DFT results

- IrSi [Pnma], point defect Br_i, most stable site, Br takes a site of Si and pushes that atom out, Br next to 6 Ir and 3 Si, host Si displaced off the lattice sites: r2SCAN meta-GGA d_min(Br-Ir) 2.52 Å, d_min(Br-Si) 2.88 Å, distance from Br to the nearest ideal Si lattice site (vacant) 0.14 Å